{"compound": "a single P adatom on bare ZrN(100)", "method": "transition-state theory on RPBE with r2SCAN+rVV10's prefactor", "remark": "the same calculation in r2SCAN+rVV10 missed its lab check on barriers; the program warned about an electronic state", "surface-diffusion hop rate per path, lowest-barrier direction, 25 °C [s⁻¹]": 7.3e-08, "surface-diffusion hop rate per path, lowest-barrier direction, 100 °C [s⁻¹]": 0.00077, "surface-diffusion hop rate per path, lowest-barrier direction, 250 °C [s⁻¹]": 30, "surface-diffusion hop rate per path, lowest-barrier direction, 400 °C [s⁻¹]": 11000}
{"compound": "single Ru adatom on the Ta(110) surface whose outermost layer is one-quarter Pb", "method": "transition-state theory on r2SCAN+rVV10", "remark": "not checked against measurements; the search for paths was incomplete; a saddle lies slightly off the traced path; probably depends on the cell's size; the added element's arrangement is assumed", "surface-diffusion hop rate per path, lowest-barrier direction, 25 °C [s⁻¹]": 1.7e-14, "surface-diffusion hop rate per path, lowest-barrier direction, 100 °C [s⁻¹]": 3.1e-09, "surface-diffusion hop rate per path, lowest-barrier direction, 250 °C [s⁻¹]": 0.0031, "surface-diffusion hop rate per path, lowest-barrier direction, 400 °C [s⁻¹]": 6.5}
{"compound": "a single W adatom on Rh(111) with a quarter monolayer of N", "method": "transition-state theory on r2SCAN+rVV10", "remark": "not checked against measurements; the slab's magnetism may be an artefact; the added element's arrangement is assumed; the prefactor is assumed, and may be tenfold off", "surface-diffusion hop rate per path, lowest-barrier direction, 25 °C [s⁻¹]": 2.2e-13, "surface-diffusion hop rate per path, lowest-barrier direction, 100 °C [s⁻¹]": 3.6e-08, "surface-diffusion hop rate per path, lowest-barrier direction, 250 °C [s⁻¹]": 0.034, "surface-diffusion hop rate per path, lowest-barrier direction, 400 °C [s⁻¹]": 74}
{"compound": "a single Al adatom on W(211)", "method": "transition-state theory on r2SCAN+rVV10 with PBEsol's prefactor", "remark": "this method missed its lab check on barriers; the program warned about an electronic state; the slab's magnetism may be an artefact", "surface-diffusion hop rate per path, lowest-barrier direction, 25 °C [s⁻¹]": 24000, "surface-diffusion hop rate per path, lowest-barrier direction, 100 °C [s⁻¹]": 1.1e+06, "surface-diffusion hop rate per path, lowest-barrier direction, 250 °C [s⁻¹]": 8.6e+07, "surface-diffusion hop rate per path, lowest-barrier direction, 400 °C [s⁻¹]": 9.7e+08}
{"compound": "Bi adatom on bare GaN(101̄0)", "method": "transition-state theory on rev-vdW-DF2 with r2SCAN+rVV10's prefactor", "remark": "the same calculation in r2SCAN+rVV10 missed its lab check on barriers", "surface-diffusion hop rate per path, lowest-barrier direction, 25 °C [s⁻¹]": 4.2, "surface-diffusion hop rate per path, lowest-barrier direction, 100 °C [s⁻¹]": 920, "surface-diffusion hop rate per path, lowest-barrier direction, 250 °C [s⁻¹]": 420000, "surface-diffusion hop rate per path, lowest-barrier direction, 400 °C [s⁻¹]": 1.3e+07}
{"compound": "one adsorbed Ag atom on an Zr(0001) substrate", "method": "transition-state theory on RPBE with PBEsol's prefactor", "remark": "the same calculation in r2SCAN+rVV10 missed its lab check on barriers; the program warned about an electronic state; the slab's magnetism may be an artefact; only a scale, as the barrier is under 3 kT", "surface-diffusion hop rate per path, lowest-barrier direction, 25 °C [s⁻¹]": 1.2e+11, "surface-diffusion hop rate per path, lowest-barrier direction, 100 °C [s⁻¹]": 2e+11, "surface-diffusion hop rate per path, lowest-barrier direction, 250 °C [s⁻¹]": 3.4e+11, "surface-diffusion hop rate per path, lowest-barrier direction, 400 °C [s⁻¹]": 4.7e+11}
{"compound": "one adsorbed B atom on an Hf(0001) substrate", "method": "transition-state theory on RPBE with PBEsol's prefactor", "remark": "the same calculation in r2SCAN+rVV10 missed its lab check on barriers; the slab's magnetism may be an artefact", "surface-diffusion hop rate per path, lowest-barrier direction, 25 °C [s⁻¹]": 490, "surface-diffusion hop rate per path, lowest-barrier direction, 100 °C [s⁻¹]": 59000, "surface-diffusion hop rate per path, lowest-barrier direction, 250 °C [s⁻¹]": 1.4e+07, "surface-diffusion hop rate per path, lowest-barrier direction, 400 °C [s⁻¹]": 3e+08}
{"compound": "Bi adatom on bare MgO(100)", "method": "transition-state theory on HSE06//r2SCAN+rVV10", "remark": "the same calculation in r2SCAN+rVV10 missed its lab check on barriers; assumes that the spin changes freely along the path; the prefactor is assumed, and may be tenfold off; only a scale, as the barrier is under 3 kT", "surface-diffusion hop rate per path, lowest-barrier direction, 25 °C [s⁻¹]": 7e+11, "surface-diffusion hop rate per path, lowest-barrier direction, 100 °C [s⁻¹]": 1.4e+12, "surface-diffusion hop rate per path, lowest-barrier direction, 250 °C [s⁻¹]": 3.1e+12, "surface-diffusion hop rate per path, lowest-barrier direction, 400 °C [s⁻¹]": 5.3e+12}
{"compound": "single Ag adatom on 1.5% biaxially tensile-strained Au(111)", "method": "transition-state theory on RPBE with r2SCAN+rVV10's prefactor", "remark": "not checked against measurements; only a scale, as the barrier is under 3 kT", "surface-diffusion hop rate per path, lowest-barrier direction, 100 °C [s⁻¹]": 1.5e+11, "surface-diffusion hop rate per path, lowest-barrier direction, 250 °C [s⁻¹]": 2.9e+11, "surface-diffusion hop rate per path, lowest-barrier direction, 400 °C [s⁻¹]": 4.4e+11}
{"compound": "single tin adatom on 4H-SiC(0001) bearing one H on each top Si atom", "method": "transition-state theory on PBEsol with r2SCAN+rVV10's prefactor", "remark": "the same calculation in r2SCAN+rVV10 missed its lab check on barriers; only a scale, as the barrier is under 3 kT", "surface-diffusion hop rate per path, lowest-barrier direction, 250 °C [s⁻¹]": 5e+10, "surface-diffusion hop rate per path, lowest-barrier direction, 400 °C [s⁻¹]": 8.5e+10}
{"compound": "one adsorbed Ni atom on an Ag(100) substrate", "method": "transition-state theory on RPBE with r2SCAN+rVV10's prefactor", "remark": "the same calculation in r2SCAN+rVV10 missed its lab check on barriers", "surface-diffusion hop rate per path, lowest-barrier direction, 25 °C [s⁻¹]": 0.70, "surface-diffusion hop rate per path, lowest-barrier direction, 100 °C [s⁻¹]": 260, "surface-diffusion hop rate per path, lowest-barrier direction, 250 °C [s⁻¹]": 220000, "surface-diffusion hop rate per path, lowest-barrier direction, 400 °C [s⁻¹]": 9.3e+06}
{"compound": "Ga adatom on bare GaAs(110)", "method": "transition-state theory on r2SCAN+rVV10", "remark": "this method missed its lab check on barriers; only a scale, as the barrier is under 3 kT", "surface-diffusion hop rate per path, lowest-barrier direction, 400 °C [s⁻¹]": 1.4e+11}
{"compound": "a single Pt adatom on bare monoclinic HfO2(-111)", "method": "transition-state theory on r2SCAN+rVV10", "remark": "this method missed its lab check on barriers; the adatom is metastable, as it's lower once it enters or rearranges the surface", "surface-diffusion hop rate per path, lowest-barrier direction, 25 °C [s⁻¹]": 0.0050, "surface-diffusion hop rate per path, lowest-barrier direction, 100 °C [s⁻¹]": 5.6, "surface-diffusion hop rate per path, lowest-barrier direction, 250 °C [s⁻¹]": 17000, "surface-diffusion hop rate per path, lowest-barrier direction, 400 °C [s⁻¹]": 1.4e+06}
{"compound": "a single W adatom on Ru(0001) with Ag in a quarter of its top layer", "method": "transition-state theory on RPBE with PBEsol's prefactor", "remark": "not checked against measurements; the added element's arrangement is assumed", "surface-diffusion hop rate per path, lowest-barrier direction, 25 °C [s⁻¹]": 1.9e-26, "surface-diffusion hop rate per path, lowest-barrier direction, 100 °C [s⁻¹]": 8.9e-19, "surface-diffusion hop rate per path, lowest-barrier direction, 250 °C [s⁻¹]": 4.9e-10, "surface-diffusion hop rate per path, lowest-barrier direction, 400 °C [s⁻¹]": 3.4e-05}
{"compound": "single Mn adatom on 1.5%-biaxially-tensile-strained monolayer WS₂", "method": "transition-state theory on HSE06//r2SCAN+rVV10 with r2SCAN+rVV10's prefactor", "remark": "the same calculation in r2SCAN+rVV10 missed its lab check on barriers; functionals disagree on its spin", "surface-diffusion hop rate per path, lowest-barrier direction, 25 °C [s⁻¹]": 1.2e+11}
{"compound": "a single Ta adatom on Mo(110) under 3% of biaxial compression", "method": "transition-state theory on r2SCAN+rVV10", "remark": "not checked against measurements", "surface-diffusion hop rate per path, lowest-barrier direction, 25 °C [s⁻¹]": 3900, "surface-diffusion hop rate per path, lowest-barrier direction, 100 °C [s⁻¹]": 200000, "surface-diffusion hop rate per path, lowest-barrier direction, 250 °C [s⁻¹]": 1.9e+07, "surface-diffusion hop rate per path, lowest-barrier direction, 400 °C [s⁻¹]": 2.3e+08}
{"compound": "isolated Mn adatom on F-passivated Si(111) with one F per top-layer Si atom", "method": "transition-state theory on PBEsol with r2SCAN+rVV10's prefactor", "remark": "the same calculation in r2SCAN+rVV10 missed its lab check on barriers; functionals disagree on its spin; an idealized termination", "surface-diffusion hop rate per path, lowest-barrier direction, 25 °C [s⁻¹]": 1.7e+09, "surface-diffusion hop rate per path, lowest-barrier direction, 100 °C [s⁻¹]": 7.1e+09, "surface-diffusion hop rate per path, lowest-barrier direction, 250 °C [s⁻¹]": 3.6e+10, "surface-diffusion hop rate per path, lowest-barrier direction, 400 °C [s⁻¹]": 9e+10}
{"compound": "a single Pb adatom on monolayer WSe2", "method": "transition-state theory on r2SCAN+rVV10", "remark": "this method missed its lab check on barriers", "surface-diffusion hop rate per path, lowest-barrier direction, 25 °C [s⁻¹]": 2.6e+07, "surface-diffusion hop rate per path, lowest-barrier direction, 100 °C [s⁻¹]": 1.7e+08, "surface-diffusion hop rate per path, lowest-barrier direction, 250 °C [s⁻¹]": 1.5e+09, "surface-diffusion hop rate per path, lowest-barrier direction, 400 °C [s⁻¹]": 5.1e+09}
{"compound": "one adsorbed Cl atom on an Ir(100) substrate", "method": "transition-state theory on PBEsol with r2SCAN+rVV10's prefactor", "remark": "the same calculation in r2SCAN+rVV10 missed its lab check on barriers; only a scale, as the barrier is under 3 kT", "surface-diffusion hop rate per path, lowest-barrier direction, 400 °C [s⁻¹]": 4.7e+11}
{"compound": "a single Cu adatom on Al(111) with Pb in a quarter of its top layer", "method": "transition-state theory on RPBE with r2SCAN+rVV10's prefactor", "remark": "not checked against measurements; the adatom is metastable, as it's lower once it enters or rearranges the surface; the added element's arrangement is assumed", "surface-diffusion hop rate per path, lowest-barrier direction, 25 °C [s⁻¹]": 58, "surface-diffusion hop rate per path, lowest-barrier direction, 100 °C [s⁻¹]": 8700, "surface-diffusion hop rate per path, lowest-barrier direction, 250 °C [s⁻¹]": 2.7e+06, "surface-diffusion hop rate per path, lowest-barrier direction, 400 °C [s⁻¹]": 6.3e+07}
{"compound": "single Co adatom on the Cu(111) surface whose outermost layer is one-quarter Zr", "method": "transition-state theory on RPBE with r2SCAN+rVV10's prefactor", "remark": "not checked against measurements; the adatom is metastable, as it's lower once it enters or rearranges the surface; functionals disagree on its spin; the added element's arrangement is assumed", "surface-diffusion hop rate per path, lowest-barrier direction, 25 °C [s⁻¹]": 6.1e+06, "surface-diffusion hop rate per path, lowest-barrier direction, 100 °C [s⁻¹]": 9.2e+07, "surface-diffusion hop rate per path, lowest-barrier direction, 250 °C [s⁻¹]": 2e+09, "surface-diffusion hop rate per path, lowest-barrier direction, 400 °C [s⁻¹]": 1.1e+10}
{"compound": "atomic V on a single HfS₂ sheet (1T polytype, isolated adatom)", "method": "transition-state theory on PBEsol with r2SCAN+rVV10's prefactor", "remark": "the same calculation in r2SCAN+rVV10 missed its lab check on barriers", "surface-diffusion hop rate per path, lowest-barrier direction, 25 °C [s⁻¹]": 4.6e-07, "surface-diffusion hop rate per path, lowest-barrier direction, 100 °C [s⁻¹]": 0.0033, "surface-diffusion hop rate per path, lowest-barrier direction, 250 °C [s⁻¹]": 80, "surface-diffusion hop rate per path, lowest-barrier direction, 400 °C [s⁻¹]": 22000}
{"compound": "one adsorbed Cl atom on an Mg(0001) substrate", "method": "transition-state theory on r2SCAN+rVV10", "remark": "this method missed its lab check on barriers", "surface-diffusion hop rate per path, lowest-barrier direction, 25 °C [s⁻¹]": 2.5e+09, "surface-diffusion hop rate per path, lowest-barrier direction, 100 °C [s⁻¹]": 1e+10, "surface-diffusion hop rate per path, lowest-barrier direction, 250 °C [s⁻¹]": 5e+10, "surface-diffusion hop rate per path, lowest-barrier direction, 400 °C [s⁻¹]": 1.2e+11}
{"compound": "one adsorbed Ta atom on an Pd(111) substrate", "method": "transition-state theory on RPBE", "remark": "the same calculation in r2SCAN+rVV10 missed its lab check on barriers; the program warned about an electronic state; the slab's magnetism may be an artefact; the prefactor is assumed, and may be tenfold off; only a scale, as the barrier is under 3 kT", "surface-diffusion hop rate per path, lowest-barrier direction, 100 °C [s⁻¹]": 3.9e+11, "surface-diffusion hop rate per path, lowest-barrier direction, 250 °C [s⁻¹]": 1.3e+12, "surface-diffusion hop rate per path, lowest-barrier direction, 400 °C [s⁻¹]": 2.7e+12}
{"compound": "single Cl adatom on a MoSe₂ monolayer", "method": "transition-state theory on HSE06//r2SCAN+rVV10 with r2SCAN+rVV10's prefactor", "remark": "the same calculation in r2SCAN+rVV10 missed its lab check on barriers", "surface-diffusion hop rate per path, lowest-barrier direction, 25 °C [s⁻¹]": 6.7e+06, "surface-diffusion hop rate per path, lowest-barrier direction, 100 °C [s⁻¹]": 7e+07, "surface-diffusion hop rate per path, lowest-barrier direction, 250 °C [s⁻¹]": 1e+09, "surface-diffusion hop rate per path, lowest-barrier direction, 400 °C [s⁻¹]": 4.5e+09}
{"compound": "atomic Sn on a single PtSe₂ sheet (1T polytype, isolated adatom)", "method": "transition-state theory on rev-vdW-DF2 with r2SCAN+rVV10's prefactor", "remark": "the same calculation in r2SCAN+rVV10 missed its lab check on barriers; only a scale, as the barrier is under 3 kT", "surface-diffusion hop rate per path, lowest-barrier direction, 400 °C [s⁻¹]": 1.2e+11}
{"compound": "one adsorbed Cl atom on an Fe(100) substrate", "method": "transition-state theory on r2SCAN+rVV10 with RPBE's prefactor", "remark": "this method missed its lab check on barriers; only a scale, as the barrier is under 3 kT", "surface-diffusion hop rate per path, lowest-barrier direction, 25 °C [s⁻¹]": 2.3e+11, "surface-diffusion hop rate per path, lowest-barrier direction, 100 °C [s⁻¹]": 3.6e+11, "surface-diffusion hop rate per path, lowest-barrier direction, 250 °C [s⁻¹]": 6.2e+11, "surface-diffusion hop rate per path, lowest-barrier direction, 400 °C [s⁻¹]": 8.3e+11}
{"compound": "single Ir adatom on graphene under 1.5% of biaxial tension", "method": "transition-state theory on PBEsol with r2SCAN+rVV10's prefactor", "remark": "the same calculation in r2SCAN+rVV10 missed its lab check on barriers", "surface-diffusion hop rate per path, lowest-barrier direction, 25 °C [s⁻¹]": 1.1e+10, "surface-diffusion hop rate per path, lowest-barrier direction, 100 °C [s⁻¹]": 2.9e+10}
{"compound": "atomic Ge on a single PtS₂ sheet (1T polytype, isolated adatom)", "method": "transition-state theory on r2SCAN+rVV10", "remark": "this method missed its lab check on barriers; the program warned about an electronic state; only a scale, as the barrier is under 3 kT", "surface-diffusion hop rate per path, lowest-barrier direction, 250 °C [s⁻¹]": 1.7e+11, "surface-diffusion hop rate per path, lowest-barrier direction, 400 °C [s⁻¹]": 3e+11}
{"compound": "isolated silver adatom on TiN(111) with NH groups filling all nitrogen sites of the next growth layer", "method": "transition-state theory on RPBE with r2SCAN+rVV10's prefactor", "remark": "the same calculation in r2SCAN+rVV10 missed its lab check on barriers; an idealized termination; only a scale, as the barrier is under 3 kT", "surface-diffusion hop rate per path, lowest-barrier direction, 25 °C [s⁻¹]": 3.7e+11, "surface-diffusion hop rate per path, lowest-barrier direction, 100 °C [s⁻¹]": 4.1e+11, "surface-diffusion hop rate per path, lowest-barrier direction, 250 °C [s⁻¹]": 4.6e+11, "surface-diffusion hop rate per path, lowest-barrier direction, 400 °C [s⁻¹]": 5e+11}
{"compound": "lone palladium adatom on a hexagonal BN monolayer", "method": "transition-state theory on r2SCAN+rVV10", "remark": "this method missed its lab check on barriers", "surface-diffusion hop rate per path, lowest-barrier direction, 25 °C [s⁻¹]": 5.4e+08, "surface-diffusion hop rate per path, lowest-barrier direction, 100 °C [s⁻¹]": 2.6e+09, "surface-diffusion hop rate per path, lowest-barrier direction, 250 °C [s⁻¹]": 1.6e+10, "surface-diffusion hop rate per path, lowest-barrier direction, 400 °C [s⁻¹]": 4.3e+10}
{"compound": "single Si adatom on a MoTe₂ monolayer", "method": "transition-state theory on r2SCAN+rVV10", "remark": "this method missed its lab check on barriers; functionals disagree on its spin; only a scale, as the barrier is under 3 kT", "surface-diffusion hop rate per path, lowest-barrier direction, 250 °C [s⁻¹]": 4.6e+10, "surface-diffusion hop rate per path, lowest-barrier direction, 400 °C [s⁻¹]": 8.2e+10}